DFT results

compound, symmetry, system, theory, remark, result, lab value
cubic Ba2O6TaZr, Fm-3m, -, rMS-RPBEl, -, density of electronic states g(E) within roughly 0.2 eV on either side of the Fermi level 0.201 states/eV per atom, -
tetragonal Ag2GeMgS4, I-4, -, LDA, -, ΔHf -0.61 eV atom⁻¹, -
hexagonal molybdenum tetraboride, P6_3/mmc, -, LDA, -, ΔHf -0.29 eV atom⁻¹, -
orthorhombic RuTiW2, Immm, -, PET-MAD-S 1.6 (machine-learned potential), -, arithmetic mean of the Voigt and Reuss shear moduli 109.5 GPa; E_VRH 281.1 GPa; Poisson's ratio νH in the Hill approximation 0.284; polycrystalline P-wave velocity 5.102 km/s; vt (polycrystal) 2.803 km/s; Debye temperature from elastic constants 374.0 K, -
orthorhombic C2V2Zr, Immm, -, LDA, -, ΔHf -0.69 eV atom⁻¹, -
rhombohedral BaRaSe2, R-3m, -, PBEsol, without LO-TO splitting, ω_max(Γ) 132 cm^-1, -
monoclinic ordered AgGaS1.5Te0.5, C2, -, PET-OMat-S (machine-learned potential), -, incompressibility 52 GPa, -
LiAlSe2, P-3m1, -, PBEsol, -, ΔHf -1.04 eV atom⁻¹, -
Cu2Sc2SO3, Cm, -, SevenNet-0 (machine-learned potential), -, mean atomic volume 13.9 Å³/atom, -
rhombohedral AgBiBr6Li2, R3, -, mTASK, -, calculated energy gap 3.67 eV, -
hexagonal delafossite CuO2Sc, -, -, PBEsol+U, without LO-TO splitting, ω_max(Γ) 732 cm^-1, -
CuC4N2H4Cl2, C2/m, at 1.5 GPa, rVV10, -, lowest optical-branch frequency at the BZ center (negative for an imaginary mode) 100.5 cm^-1, -
zinc blende beryllium oxide, -, pressure: 8 GPa, r2SCAN, without LO-TO splitting, ω_max(Γ) 740 cm^-1, "BeO (bromellite, P63mc) at ambient pressure: highest zone-centre phonon = 1097 cm⁻¹ (Raman)"
cubic Lu3MgO, Pm-3m, -, PBEsol, -, vt (polycrystal) 2.441 km/s; Debye temperature from elastic constants 295.8 K, -
orthorhombic ordered Mg0.75Zn0.25O, Pmmm, -1.2% (001) biaxial strain, HSE06, -, calculated lowest direct bandgap 5.541 eV, -
SrCaAu2, Fm-3m, -, r2SCAN+SOC, -, density of electronic states g(E) within roughly 0.2 eV on either side of the Fermi level 0.646 states/eV per atom; mean magnitude of the group velocity on the Fermi surface 6.081 10⁵ m/s, -